DFT results

DFT-r2SCAN run on MgO (Fm-3m), N(O)–Na(Mg), charge +4, Cs symmetry, local vibrational mode: the highest of 3 (remark: its lab check passed, but had no case like this) finished: harmonic frequency ω = 956 cm⁻¹, harmonic wavenumber after ¹⁴N → ¹⁵N isotopic substitution at the defect N atom = 934 cm⁻¹
DFT-PBEsol run on Ru(0001) with no preadsorbed species, band of the W-F stretch of F bonded to Ru and W (mixed with the skeletal bend at W bonded to five F and three Ru; the lower in wavenumber of 2 such; one mode per cell) at the reacting site before the step WF5* → WF4* + F* (earlier: WF6 dissociates at its bond to F), 1.0 nm² cell (remark: such values missed their lab check in r2SCAN+rVV10) finished: harmonic frequency ω = 359 cm⁻¹
DFT-PBEsol run on Mo(110) with no preadsorbed species, band of the antisymmetric N-H stretch of NH2 bonded to two Mo (2 modes per cell) at the reacting site after the step N2H4 → NH2* + NH2* (N2H4 dissociates at its N-N bond), 1.1 nm² cell (remark: such values missed their lab check in r2SCAN+rVV10; the product may have lower forms) finished: intensity-weighted centroid of the harmonic frequencies = 3405 cm⁻¹
PBEsol at r2SCAN's lattice run on theta-Al2O3 (C2/m), Ga(Al)–Si(Al), charge -1, C1 symmetry, local vibrational mode: the only one, mainly a stretch of O-Si (remark: its lab check passed, but had no case like this) finished: harmonic frequency ω = 1021 cm⁻¹
DFT-PBEsol run on 2H-MoS2 (P63/mmc), vacancy of S next to interstitial H, 2H polytype, at the measured lattice, charge +1, C3v symmetry, local vibrational mode: the highest of 2 finished: harmonic frequency ω = 1019 cm⁻¹
rev-vdW-DF2 run on α-cristobalite SiO2(101) surface with 4.9 single silanol groups per nm², band of the rock of CH3 bonded to N (mixed with the antisymmetric N-C stretch of CH3 bonded to N; the 4th highest in wavenumber of 4 such; 4 modes per cell) at the reacting site after the step O-H* + SiMe2(NMe2)2 → O-SiMe(NMe2)2* + CH4, 1.6 nm² cell (remark: such values missed their lab check in r2SCAN+rVV10; the product may have lower forms) finished: intensity-weighted centroid of the harmonic frequencies = 1072 cm⁻¹
rev-vdW-DF2 run on (0001) face of beta-Si3N4 carrying 6.0 NH2 sites and 6.0 NH sites per nm², band of the Hf-N stretch of NH2 bonded to Hf (mixed with the motion of the slab's own bonds; the higher in wavenumber of 2 such; one mode per cell) at the reacting site before the step N-HfCl(NH2)2* + NH3 → N-Hf(NH2)3* + HCl (earlier: HfCl4 binds at N-H and loses Cl as HCl, then NH3 replaces the grafted group's Cl with NH2, releasing HCl (twice)), 1.5 nm² cell (remark: such values missed their lab check in r2SCAN+rVV10; less sure, as it couples to atoms that were held) finished: harmonic frequency ω = 534 cm⁻¹
DFT-PBEsol run on otherwise H-saturated Si(110) surface, band of the bend of SiH bonded to Ge and two Si (2 modes per cell) beside the reacting site before the step BH3(g) → BH2* + H* (at two bonded surface atoms (bare Ge and bare Ge)), 1.3 nm² cell finished: intensity-weighted centroid of the harmonic frequencies = 583 cm⁻¹
DFT-r2SCAN run on ZrSiO4 (I4_1/amd), F(O)–P(Si), charge 0, Cs symmetry, local vibrational mode: the only one, mostly of atoms other than the defect's P and F, in a phonon gap (remark: its lab check passed, but had no case like this) finished: harmonic frequency ω = 832 cm⁻¹
DFT-r2SCAN run on ferroelectric orthorhombic HfO2, C(O)–C(O), charge 0, at a 4-fold site of O, C1 symmetry, local vibrational mode: the 2nd highest of 2, mainly a stretch of Hf-C (remark: its lab check passed, but had no case like this; may lie within the host's longitudinal optical band) finished: harmonic frequency ω = 796 cm⁻¹
PBEsol at r2SCAN's lattice run on cubic GaP, N(P)–Vac(Ga), charge -1, C3v symmetry, local vibrational mode: the highest of 2, 2-fold degenerate (remark: the cell may be too small) finished: harmonic frequency calculated in the 64-atom host supercell with one k-point = 640 cm⁻¹
RPBE at r2SCAN's lattice run on cubic CaF2, H(i) defect, charge -1, Oh symmetry, local vibrational mode: the only one, 3-fold degenerate finished: harmonic frequency ω = 943 cm⁻¹
r2SCAN+rVV10 run on a-InGaZnO4 surface at a coverage of 6.9 OH/nm², band of the bend of OH bonded to Ga (one mode per cell) at the reacting site after the step O-SiH3* + H2O → O-SiH2(OH)* + H2 (earlier: SiH3(NiPr2) binds at O-H and loses NiPr2 as HNiPr2), 1.2 nm² cell (remark: such values missed their lab check in r2SCAN+rVV10; one small patch, and a learned potential made the glass; the product may have lower forms) finished: harmonic frequency ω = 836 cm⁻¹
DFT-PBEsol run on diamond-cubic Ge (Fd-3m), P on Ge's site next to interstitial O, at the measured lattice, charge +1, Cs symmetry, local vibrational mode: the 2nd highest of 4 finished: harmonic frequency calculated in the 64-atom host supercell with one k-point = 428 cm⁻¹
HSE06 at r2SCAN's lattice run on cubic Y2O3 (Ia-3), Ca(Y)–N(O), charge +2, C1 symmetry, local vibrational mode: the only one, mainly a stretch of O-N (remark: its lab check passed, but had no case like this) finished: harmonic frequency ω = 1508 cm⁻¹
r2SCAN+rVV10 run on (110) surface of GaAs with one OH group bonded to each outermost gallium and one hydrogen atom to each outermost arsenic, band of the O-H stretch of OH bonded to Ga (the higher in wavenumber of 2 such; one mode per cell) at the reacting site after the step O-H* + SiMe3(NMe2) → O-SiMe3* + HNMe2, 1.4 nm² cell (remark: the product may have lower forms) finished: harmonic frequency ω = 3783 cm⁻¹, fundamental frequency in the Morse oscillator model = 3595 cm⁻¹, harmonic vibrational frequency upon H-to-D isotopic substitution = 2754 cm⁻¹
DFT-r2SCAN run on zinc-blende InP (F-43m), P on In's site next to S on P's site, charge +1, C3v symmetry, local vibrational mode: the 3rd highest of 6 found about its light atoms, 2-fold degenerate, in a phonon gap (remark: its lab check passed, but had no case like this; further local modes may be missing) finished: harmonic frequency ω = 282 cm⁻¹, harmonic frequency calculated in the 64-atom host supercell with one k-point = 282 cm⁻¹, harmonic LVM frequency with the defect's S as S-34 instead of S-32 = 279 cm⁻¹
rev-vdW-DF2 run on (10-10) surface of AlN with one NH2 group bonded to each outermost aluminum and one hydrogen atom to each outermost nitrogen, band of the bend of NH bonded to three Al (the 3rd highest in wavenumber of 3 such; 2 modes per cell) at the reacting site after the step N-H* + N-Hf(NH2)3* → (N)2Hf(NH2)2* + NH3 (earlier: HfCl4 binds at N-H and loses Cl as HCl, then NH3 replaces the grafted group's Cl with NH2, releasing HCl (three times)), 0.9 nm² cell (remark: the product may have lower forms) finished: intensity-weighted centroid of the harmonic frequencies = 911 cm⁻¹
RPBE at r2SCAN's lattice run on monoclinic ZrO2, Nb(Zr)–Si(Zr), charge 0, C1 symmetry, local vibrational mode: the highest of 2, mainly a stretch of O-Si (remark: its lab check passed, but had no case like this) finished: harmonic frequency ω = 920 cm⁻¹
r2SCAN+rVV10 run on bare Cu(111), band of the bend of CH bonded to two C and Cu (the 5th highest in wavenumber of 8 such; one mode per cell) at the reacting site after the step RuCp2 → Ru(C5H5)* + C5H5*, 0.9 nm² cell (remark: such values missed their lab check in r2SCAN+rVV10; the product may have lower forms) finished: harmonic frequency ω = 849 cm⁻¹
r2SCAN+rVV10 run on GaN(10-10), with one NH2 on each top Ga and one H on each top N, band of the antisymmetric N-H stretch of weakly hydrogen-bonded NH2 bonded to Ga (one mode per cell) at the reacting site after the step N-H* + HfCl4 → N-HfCl3* + HCl, 1.0 nm² cell (remark: the product may have lower forms) finished: harmonic frequency ω = 3529 cm⁻¹, harmonic vibrational frequency upon H-to-D isotopic substitution = 2598 cm⁻¹
DFT-PBEsol run on Ir(111) with no preadsorbed species, band of the rock of CH2 bonded to two C (mixed with the rock of CH3 bonded to C; the higher in wavenumber of 2 such; one mode per cell) at the reacting site after the step Ru(EtCp)2 → C14H17Ru* + H* (Ru(EtCp)2 dissociates at a C-H bond of an ethyl's CH3), 1.0 nm² cell (remark: such values missed their lab check in r2SCAN+rVV10; the product may have lower forms) finished: harmonic frequency ω = 755 cm⁻¹
DFT-r2SCAN run on HfZrO4 (Pc), Al(Hf)–N(O), polar orthorhombic phase, Hf and Zr in alternate (001) planes, charge +1, at a 3-fold site of O, C1 symmetry, local vibrational mode: the only one, mainly a stretch of O-N (remark: its lab check passed, but had no case like this) finished: harmonic frequency ω = 929 cm⁻¹, harmonic wavenumber after ¹⁴N → ¹⁵N isotopic substitution at the defect N atom = 914 cm⁻¹, harmonic wavenumber after ¹⁶O → ¹⁸O isotopic substitution of one oxygen atom 1.42 Å from the defect's nitrogen = 903 cm⁻¹